c-Si, complex of a substitutional Ga impurity and a substitutional Sn impurity, charge 0, spin 1/2, about C3v symmetry, nucleus: Si with 4 Si at 2.35 to 2.36 Å, 5.97 Å from the atom with the most spin, mean of 3 alike by DFT-HSE06 (remark: probably depends on the cell's size; the isotropic part lacks core polarization) => ²⁹Si A-tensor principal component of least magnitude -3.40 MHz, ²⁹Si hyperfine parameter A_2 (principal values ordered by magnitude) -3.77 MHz, largest-magnitude principal value of the ²⁹Si hyperfine tensor -17.3 MHz
alpha-quartz SiO₂ (space group P3₂21, trigonal), complex of an Al atom occupying a Si lattice site and a N atom occupying an O lattice site, charge +1, spin 1/2, about C1 symmetry, nucleus: Si with 4 O at 1.58 to 1.73 Å, 2.84 Å from the atom with the most spin by DFT-HSE06 (remark: the isotropic part lacks core polarization) => ²⁹Si A-tensor principal component of least magnitude 7.53 MHz, ²⁹Si hyperfine parameter A_2 (principal values ordered by magnitude) 8.57 MHz, largest-magnitude principal value of the ²⁹Si hyperfine tensor 9.46 MHz
4H-SiC, Ti atom occupying a Si lattice site, 4H polytype, charge -1, spin 1/2, on the quasi-cubic site of Si, about C1 symmetry, nucleus: Si with 4 C at 1.84 to 1.90 Å, 3.18 Å from the atom with the most spin, the higher in isotropic coupling's size of 2 such by DFT-HSE06 (remark: not fully relaxed; sensitive to the k-mesh; rough, as it's sensitive to the k-mesh; the isotropic part lacks core polarization) => ²⁹Si A-tensor principal component of least magnitude -36.9 MHz, ²⁹Si hyperfine parameter A_2 (principal values ordered by magnitude) -37.1 MHz, largest-magnitude principal value of the ²⁹Si hyperfine tensor -41.4 MHz
β-Si₃N₄ (space group P6₃/m, hexagonal), complex of a C atom occupying a N lattice site and H in an interstitial position, charge -1, spin 1/2, on the N site with 3 Si at a mean 1.74 Å, about Cs symmetry, nucleus: Si with 4 N at 1.71 to 1.73 Å, 3.11 Å from the atom with the most spin, mean of 2 alike by DFT-HSE06 (remark: this charge is never the stable one; the isotropic part lacks core polarization) => ²⁹Si A-tensor principal component of least magnitude -85.8 MHz, ²⁹Si hyperfine parameter A_2 (principal values ordered by magnitude) -86.2 MHz, largest-magnitude principal value of the ²⁹Si hyperfine tensor -97.9 MHz